Task: estimate the r²SCAN result for ThNi2Zn3 [P6/mmm].
Answer: magnetic moment per atom 0.00 μB/atom